[PW91] Au3Ta [Fm-3m] (remark: doubtful: the cell and its end members may not have kept one structure): enthalpy of mixing ΔH_mix with respect to pure Im-3m tantalum and Im-3m gold = 33.56 meV/atom